Calculated properties

MACE-MPA-0 (machine-learned potential) run on Nb₅Mo₄Cu [P4/mmm, No. 123] finished: minimum optical phonon frequency ω_min at the Γ point (imaginary modes negative) = 41.92 cm⁻¹
GGA-PBEsol run on HfZrN2 [P63/mmc], (11-20) surface, 7.9 Å film finished: WF = 3.4 eV
r2SCAN+rVV10 run on Rb₂CaNiF₆ [Fm3̄m, No. 225], neutral F vacancy (V_{F}), 30-atom cell, μi = μi(pure element) (remark: doubtful: it includes the strain energy of another functional's geometry) finished: ΔEf = 6.0 eV
r²SCAN run on FeCuBi2O6 [R3], neutral Bi vacancy (site 2 of 2), 40-atom cell (remark: not the ground state) finished: mean radial displacement of the defect's first coordination shell (positive outward) = 0.166 angstrom, largest displacement magnitude among host-lattice atoms = 0.272 angstrom